MgAg₂SiS₄ [Fmm2] was studied in mBJ, where its photon energy at which the absorption coefficient reaches 10 μm⁻¹ equals 4.065 eV, its spectral reflectance at 589 nm equals 14.80 %, its index of refraction n for 589 nm light equals 2.250, its Im(ñ) at 589 nm equals 0.000, its index of refraction n for 193 nm light equals 2.438 and its Im(ñ) at 193 nm equals 1.075.
Within DFT-HSE06, SrScAgSe₃ [Cmcm] is found to have a photon energy at which the absorption coefficient reaches 10 μm⁻¹ of 2.895 eV, a spectral reflectance at 589 nm of 25.27 %, an index of refraction n for 589 nm light of 3.020, an Im(ñ) at 589 nm of 0.075, an index of refraction n for 193 nm light of 2.092 and an Im(ñ) at 193 nm of 1.528.
In₄Hf₃O₁₂ [P1] was studied in DSH, where its photon energy at which the absorption coefficient reaches 10 μm⁻¹ equals 6.027 eV, its spectral reflectance at 589 nm equals 10.32 %, its index of refraction n for 589 nm light equals 1.947, its Im(ñ) at 589 nm equals 0.000, its index of refraction n for 193 nm light equals 2.402 and its Im(ñ) at 193 nm equals 0.216.
GaIn2N3 [Cc] was studied in DFT-r2SCAN, where its photon energy at which the absorption coefficient reaches 10 μm⁻¹ equals 2.263 eV, its spectral reflectance at 589 nm equals 20.26 %, its index of refraction n for 589 nm light equals 2.553, its Im(ñ) at 589 nm equals 0.427, its index of refraction n for 193 nm light equals 2.284 and its Im(ñ) at 193 nm equals 1.268.
Within mBJ, YScTa2O8 [P2] is found to have a photon energy at which the absorption coefficient reaches 10 μm⁻¹ of 5.643 eV, a spectral reflectance at 589 nm of 11.67 %, an index of refraction n for 589 nm light of 2.037, an Im(ñ) at 589 nm of 0.000, an index of refraction n for 193 nm light of 2.815 and an Im(ñ) at 193 nm of 0.991.
Within MS-PBEl, AlGa3Se2S2Te2 [P1] is found to have a photon energy at which the absorption coefficient reaches 10 μm⁻¹ of 2.818 eV, a spectral reflectance at 589 nm of 23.62 %, an index of refraction n for 589 nm light of 2.891, an Im(ñ) at 589 nm of 0.001, an index of refraction n for 193 nm light of 1.980 and an Im(ñ) at 193 nm of 1.944.
CsLiGeF₆ [C2] was studied in DFT-HSE06, where its photon energy at which the absorption coefficient reaches 10 μm⁻¹ equals 9.342 eV, its spectral reflectance at 589 nm equals 2.582 %, its index of refraction n for 589 nm light equals 1.383, its Im(ñ) at 589 nm equals 0.000, its index of refraction n for 193 nm light equals 1.449 and its Im(ñ) at 193 nm equals 0.000.
BaGeN₂ [I4̄2d] was studied in r2SCAN50, where its photon energy at which the absorption coefficient reaches 10 μm⁻¹ equals 7.085 eV, its spectral reflectance at 589 nm equals 12.50 %, its index of refraction n for 589 nm light equals 2.094, its Im(ñ) at 589 nm equals 0.000, its index of refraction n for 193 nm light equals 2.570 and its Im(ñ) at 193 nm equals 0.000.
Within SCAN0, RaAlSiH [P3m1] is found to have a photon energy at which the absorption coefficient reaches 10 μm⁻¹ of 2.416 eV, a spectral reflectance at 589 nm of 32.96 %, an index of refraction n for 589 nm light of 3.696, an Im(ñ) at 589 nm of 0.002, an index of refraction n for 193 nm light of 1.340 and an Im(ñ) at 193 nm of 2.199.
Within DFT-PBEsol, Fe₂Ge₈As₃P₅ [P1] is found to have a photon energy at which the absorption coefficient reaches 10 μm⁻¹ of 1.394 eV, a spectral reflectance at 589 nm of 51.66 %, an index of refraction n for 589 nm light of 5.441, an index of refraction n for 193 nm light of 1.075 and an Im(ñ) at 193 nm of 2.828.
InSiO₃ [P3̄1m] was studied in HLE16, where its photon energy at which the absorption coefficient reaches 10 μm⁻¹ equals 4.005 eV, its spectral reflectance at 589 nm equals 8.674 %, its index of refraction n for 589 nm light equals 1.835, its Im(ñ) at 589 nm equals 0.000, its index of refraction n for 193 nm light equals 1.924 and its Im(ñ) at 193 nm equals 0.337.
Within r2SCAN+rVV10, Mg₂AgGaSe₂S₂ [Fmm2] is found to have a photon energy at which the absorption coefficient reaches 10 μm⁻¹ of 3.281 eV, a spectral reflectance at 589 nm of 18.83 %, an index of refraction n for 589 nm light of 2.533, an Im(ñ) at 589 nm of 0.000, an index of refraction n for 193 nm light of 2.557 and an Im(ñ) at 193 nm of 1.512.
PdPtSi2S6 [Cm] was studied in TASK, where its photon energy at which the absorption coefficient reaches 10 μm⁻¹ equals 2.751 eV, its spectral reflectance at 589 nm equals 24.42 %, its index of refraction n for 589 nm light equals 2.948, its Im(ñ) at 589 nm equals 0.120, its index of refraction n for 193 nm light equals 2.385 and its Im(ñ) at 193 nm equals 1.153.
Within DFT-PBEsol, CsNa2CuO2 [Fmmm] (remark: doubtful: it relaxed to a cell whose proportions differ from the given one's by over 8%) is found to have a photon energy at which the absorption coefficient reaches 10 μm⁻¹ of 3.051 eV, a spectral reflectance at 589 nm of 15.30 %, an index of refraction n for 589 nm light of 2.285, an Im(ñ) at 589 nm of 0.003, an index of refraction n for 193 nm light of 1.448 and an Im(ñ) at 193 nm of 1.150.
Within GW (G0W0 from HSE06), potassium sulfhydrate [Pmc2₁] is found to have a photon energy at which the absorption coefficient reaches 10 μm⁻¹ of 6.995 eV, a spectral reflectance at 589 nm of 3.941 %, an index of refraction n for 589 nm light of 1.495, an Im(ñ) at 589 nm of 0.000, an index of refraction n for 193 nm light of 1.730 and an Im(ñ) at 193 nm of 0.107.
Within DFT-PBEsol, Be substituting for Si (site 2 of 4) in SiO2 [P1] (1 in 8) is found to have a photon energy at which the absorption coefficient reaches 10 μm⁻¹ of 7.719 eV, a spectral reflectance at 589 nm of 2.600 %, an index of refraction n for 589 nm light of 1.306, an Im(ñ) at 589 nm of 0.214, an index of refraction n for 193 nm light of 1.593 and an Im(ñ) at 193 nm of 0.012.